Simulation summary

With DFT-PBEsol, we obtain for a two-dimensional crystal of ordered HfSe0.75Te1.25 (biaxial in-plane strain ε = -0.75%) a density of states N(E) averaged over approximately EF ± 0.2 eV of 0.269 states/eV per atom, a strain-induced change in total energy of 1.202 meV/atom and an average in-plane stress (tensile positive) of -0.505 N/m.
Calculations on tetragonal TiFe2Cd (P4/mmm) with rVV10 (remark: doubtful) yield a density of states N(E) averaged over approximately EF ± 0.2 eV of 0.723 states/eV per atom, an average band velocity magnitude at EF of 2.090 10⁵ m/s, a spin polarization around the Fermi energy of -72.14 %, a shear modulus (VRH average) of 61.79 GPa, a VRH Young's modulus of 161.3 GPa and an elastic stiffness c11 of 211.4 GPa.
With DFT (LDA), we obtain for monoclinic Hg2Ge2Sb3P (C2) a density of states N(E) averaged over approximately EF ± 0.2 eV of 0.067 states/eV per atom.
With MS2, we obtain for cubic Y3PbC (Pm-3m) ((110) plane strained biaxially by +1.6%) a density of states N(E) averaged over approximately EF ± 0.2 eV of 0.488 states/eV per atom.
With DFT (LDA), we obtain for rhombohedral TiVN2 (R-3m) a density of states N(E) averaged over approximately EF ± 0.2 eV of 0.550 states/eV per atom and an average band velocity magnitude at EF of 4.672 10⁵ m/s.
Calculations on cubic ScAu4Sn (F-43m) (at the lattice parameters of ScCu4Sn) with r2SCAN-L yield a density of states N(E) averaged over approximately EF ± 0.2 eV of 0.637 states/eV per atom.
Calculations on hexagonal LaHgGa (P6_3/mmc) (at the lattice parameters of LaZnGa) with OFR2 yield a density of states N(E) averaged over approximately EF ± 0.2 eV of 0.706 states/eV per atom.
With hybrid DFT (HSE06), we obtain for Co3AgCu2Au2 (R3m) a density of states N(E) averaged over approximately EF ± 0.2 eV of 0.289 states/eV per atom, a spin polarization around the Fermi energy of -18.39 % and a largest on-site spin moment of 2.099 μB.